Computed values

Task: estimate the r2SCAN+rVV10 result for Tm2Te5 in Cmcm (remark: 4f moments left out).
Answer: net magnetic moment μ 0.0 μB/atom

Task: estimate the r2SCAN result for Ta3SiC in Cmcm.
Answer: net magnetic moment μ 0.0 μB/atom